{"compound": "partially Cl-substituted H–Si(111), one H per top Si atom before 7.8 H→Cl exchanges per nm²", "system": "one impact of a neutral 25 eV Ar atom, incident along the normal, on a line that passes 1.72 Å from Cl 2.1 Å above the top and 1.72 Å from Si at the top, slab at 0 K", "method": "r2SCAN+rVV10 on r2SCAN geometries", "remark": "not checked against measurements; one trajectory, not a mean", "ΔE_lasting = E(relaxed slab with Ar) + E(whatever left it, at rest) − E(untouched slab) − E(free Ar) [eV]": 6.44}